First-principles data

- Sr2H3NO6 (space group P-62m): DFT-PBE highest Γ-point phonon frequency of the simulation cell 3714 1/cm
- HfSnGe2Si2N8 (space group P1): DFT-PBEsol highest Γ-point phonon frequency of the simulation cell 913.1 1/cm, energy of mixing ΔE_mix (reference states: SnGeSiN4 and HfGeSiN4, both in space group Cc) 18.77 meV/atom, mh* (harmonic average over directions) 1.956 m_0
- ordered Al0.5Ga0.5P0.5As0.5 (space group R3m): DFT (LDA) highest Γ-point phonon frequency of the simulation cell 451.3 1/cm
- Ta2VNbO10 (space group Amm2): PET-OMat-S (machine-learned potential) highest Γ-point phonon frequency of the simulation cell 976.9 1/cm
- ordered Al0.75Ga0.25As (space group P-43m): DFT-PBE highest Γ-point phonon frequency of the simulation cell 362.9 1/cm, energy of mixing ΔE_mix (reference states: AlAs and GaAs, both in space group F-43m) 2.634 meV/atom
- sphalerite (ZnS): MACE-MPA-0 (machine-learned potential) highest Γ-point phonon frequency of the simulation cell 301.9 1/cm
- Cu2AlGaS4 (space group I-4): DFT-r2SCAN highest Γ-point phonon frequency of the simulation cell 437.1 1/cm, energy of mixing ΔE_mix (reference states: CuAlS2 and CuGaS2, both in space group I-42d) 1.184 meV/atom
- MgTaVO6 (space group Amm2): PBE+U highest Γ-point phonon frequency of the simulation cell 957.3 1/cm, energy of mixing ΔE_mix (reference states: MgV2O6 and MgTa2O6, both in space group Amm2) 12.02 meV/atom
- VNbO5 (space group P2/m): PET-OMat-S (machine-learned potential) highest Γ-point phonon frequency of the simulation cell 985.4 1/cm
- SrCd2P2 (space group C2/m): DFT-r2SCAN highest Γ-point phonon frequency of the simulation cell 288.1 1/cm
- InBr3, atomically thin sheet: PBE+D3 highest Γ-point phonon frequency of the simulation cell 218.2 1/cm
- GaS, atomically thin sheet: MACE-MPA-0 (machine-learned potential) highest Γ-point phonon frequency of the simulation cell 322.5 1/cm
- ordered In0.5Al0.5P0.5Sb0.5 (space group Pmm2): DFT-r2SCAN highest Γ-point phonon frequency of the simulation cell 398.3 1/cm
- BaSrPb2S4O16 (space group Pm): MACE-MPA-0 (machine-learned potential) highest Γ-point phonon frequency of the simulation cell 1153 1/cm, energy of mixing ΔE_mix (reference states: BaPbS2O8 and SrPbS2O8, both in space group Pmc21) 0.193 meV/atom
- ordered Ba0.2Ca0.8 (space group I4/m): DFT-PBEsol highest Γ-point phonon frequency of the simulation cell 149.2 1/cm
- C (space group Fd-3m): GFN1-xTB (tight binding) highest Γ-point phonon frequency of the simulation cell 1320 1/cm
- Li2CdCl4 (space group Fd-3m): DFT-PBEsol highest Γ-point phonon frequency of the simulation cell 359.0 1/cm, isotropic Poisson ratio (VRH) 0.360, polycrystalline longitudinal elastic wave velocity vl 4.018 km/s, transverse sound velocity vt of the polycrystalline aggregate 1.881 km/s, elastic Debye temperature θD 228.3 K
- SnPb3TeSSe2, sheet: PET-OMat-S (machine-learned potential) highest Γ-point phonon frequency of the simulation cell 231.9 1/cm, mixing energy relative to isostructural SnPb3S2Se2 and SnPb3Te2Se2 sheets -5.424 meV/atom
- ordered Zn0.75Hg0.25Te (space group P-43m): MACE-MPA-0 (machine-learned potential) highest Γ-point phonon frequency of the simulation cell 157.6 1/cm, energy of mixing ΔE_mix (reference states: HgTe and ZnTe, both in space group F-43m) 13.73 meV/atom
- diamond cubic Si (space group Fd-3m): optB88-vdW highest Γ-point phonon frequency of the simulation cell 507.7 1/cm
- calcite-type AlBO3: MACE-MPA-0 (machine-learned potential) highest Γ-point phonon frequency of the simulation cell 1204 1/cm
- AlGa2N3 (space group Cmc21): DFT-PBE highest Γ-point phonon frequency of the simulation cell 686.1 1/cm, energy of mixing ΔE_mix (reference states: GaN and AlN, both in space group P63mc) 2.472 meV/atom
- ordered In0.4Al0.2Ga0.4As0.8Sb0.2 (space group Cm): DFT-PBE highest Γ-point phonon frequency of the simulation cell 332.9 1/cm, energy of mixing ΔE_mix (reference states: In2Ga3As4Sb and In2Al3As4Sb, both in space group Cm) 0.767 meV/atom
- Yb4S3O (space group Pm-3m): DFT-PBE highest Γ-point phonon frequency of the simulation cell 290.2 1/cm, mh* (harmonic average over directions) 0.632 m_0
- CaZn3F8 (space group Pm-3m): revPBE highest Γ-point phonon frequency of the simulation cell 440.7 1/cm
- ordered ZnTe0.5Se0.5 (space group P-4m2): DFT-r2SCAN highest Γ-point phonon frequency of the simulation cell 193.3 1/cm
- MgTiO3 (space group P4mm): DFT-PBEsol highest Γ-point phonon frequency of the simulation cell 862.2 1/cm
- SiC7 (space group P-43m): MEAM (force field) highest Γ-point phonon frequency of the simulation cell 1151 1/cm, enthalpy of mixing ΔH_mix with respect to pure Fd-3m silicon and Fd-3m carbon -4.256 meV/atom
- ordered Ba0.5Sr0.25Ca0.25TiO3 (space group Imm2): MACE-MPA-0 (machine-learned potential) highest Γ-point phonon frequency of the simulation cell 808.1 1/cm
- KNa2Nb3O9 (space group P3m1): MACE-MPA-0 (machine-learned potential) highest Γ-point phonon frequency of the simulation cell 884.8 1/cm, energy of mixing ΔE_mix (reference states: KNbO3 and NaNbO3, both in space group R3m) 2.130 meV/atom
- Hf3P2SeS2 (space group Amm2): PET-OMat-S (machine-learned potential) highest Γ-point phonon frequency of the simulation cell 387.6 1/cm
- ZnGeFe4O8 (space group F-43m): CHGNet 0.3.0 (machine-learned potential) highest Γ-point phonon frequency of the simulation cell 925.7 1/cm, energy of mixing ΔE_mix (reference states: GeFe2O4 and ZnFe2O4, both in space group Fd-3m) 30.31 meV/atom